Computed values

trigonal MgZnSeS (No. 156), vacancy on the S sublattice, in the growth that favours it most
functional: r²SCAN with HSE06 band edges
remark: further charges may be stable
formation energy at the VBM for charge state +2: -1.92 eV
formation energy at the VBM for charge state 0: 2.15 eV